First-principles data

Task: estimate the hybrid DFT (HSE06) result for a (001)-oriented surface of TiNi4P2 [P4_2/mnm, no. 136] (film 7.0 angstroms in thickness).
Answer: work function 4.81 eV

Q: What does r2SCAN+D3(BJ) give for a neutral Te vacancy (site 1 of 6) in HfZrTiTe6 [P3m1] (36-atom cell, from the pure elements)?
A: The defect formation enthalpy ΔHf is 3.25 eV.

Task: estimate the PET-OMat-S+D3(BJ) (machine-learned potential) result for In3Ga2P5 [C2].
Answer: G_VRH 37.18 GPa, modulus of elasticity (Hill average) 95.02 GPa, polycrystalline Poisson's ratio ν (Hill average) 0.278, empirical Vickers hardness estimate 5.615 GPa, polycrystalline longitudinal sound velocity 5.145 km/s and transverse sound velocity vt of the polycrystalline aggregate 2.854 km/s

Task: estimate the MACE-MPA-0+D3(BJ) (machine-learned potential) result for a (001)-oriented surface of BaH4O2Br2 [C2/c, no. 15] (film 15.2 angstroms in thickness).
Answer: surface energy σ 0.35 J/m²

Task: estimate the vdW-DF result for a (001)-oriented surface of YWN2 [Pnma, no. 62] (film 10.4 angstroms in thickness) (remark: doubtful: it includes the strain energy of another functional's geometry).
Answer: surface energy σ 2.23 J/m²

Q: What does hybrid DFT (HSE06) give for the (100) surface of YRhNiB2C [I-4m2] (7.2 Å film)?
A: The work function is 4.10 eV.

Q: What does DFT (r2SCAN) give for the Ni_Al defect (6-fold site) in andalusite (Al2SiO5) (1 in every 8 substituted)?
A: The total spin magnetic moment of the cell is 1 μB and the largest on-site spin moment is 0.908 μB.

Q: What does r2SCAN+SOC give for a (11-20)-oriented surface of SrY2S3 [P-3m1, no. 164] (film 5.9 angstroms in thickness) (remark: doubtful: it includes the strain energy of another functional's geometry)?
A: The surface energy σ is 1.07 J/m².

Task: estimate the DFT (r2SCAN) result for the (11-20) surface of Fe2CoNi3 [P-3m1] (6.2 Å film).
Answer: work function 4.15 eV

Task: estimate the PET-OMat-S (machine-learned potential) result for TiCu5Ag3 [Imm2, no. 44] (remark: doubtful: the cell and its end members may not have kept one structure).
Answer: alloy formation enthalpy from the I4/mmm parent compounds TiCu8 and TiAg8 68.59 meV per atom

Q: What does optB88-vdW give for Lu substituting for Sn in Ta3Sn [Pm-3n] (1 in 8) (remark: doubtful: it includes the strain energy of another functional's geometry)?
A: The substitution energy is 0.88 eV.

Q: What does PET-MAD-S 1.6 (machine-learned potential) give for Fr2ScInCl6 [Fm-3m]?
A: The G_VRH is 7.93 GPa, the modulus of elasticity (Hill average) is 21.11 GPa, the stiffness matrix element C11 is 45.16 GPa, the stiffness matrix element C12 is 8.81 GPa, the stiffness matrix element C44 is 4.20 GPa and the polycrystalline Poisson's ratio ν (Hill average) is 0.332.

Task: estimate the r2SCAN+rVV10 result for the Br_Cl defect (2-fold site) in potassium manganese trichloride (KMnCl3) [I4/mcm, no. 140] (1 in every 24 substituted).
Answer: substitution energy 0.42 eV

Task: estimate the hybrid DFT (HSE06) result for a thin (11-20)-oriented layer of SrIrNiZn (~8 Å thick, outermost Ir replaced by Co) (remark: doubtful).
Answer: work function 3.38 eV

Task: estimate the r2SCAN+rVV10 result for Mn substituting for Ti in Ti2MoCu [P4/mmm] (1 in 16).
Answer: DOS within ~0.4 eV of EF 0.917 states/eV per atom, near-EF spin polarization 0.33 %, total spin magnetic moment of the cell 2.97 μB and largest on-site spin moment 3.537 μB

Q: What does DFT (r2SCAN) give for the Ga_In defect (14-fold site) in Ca4MgIn3 [R-3m, no. 166] (1 in every 12 substituted)?
A: The DOS within ~0.4 eV of EF is 0.457 states/eV per atom.